DFT results

low-density a-InGaZnO₄ containing one V_O, ρ = 5.53 g cm⁻³, simulation cell of 168 atoms, sample ID 2 | DFT-HSE06 (remark: a learned potential made the glass; not checked against measurements) | long-range migration barrier from the deepest site (charge +2): 1.64 eV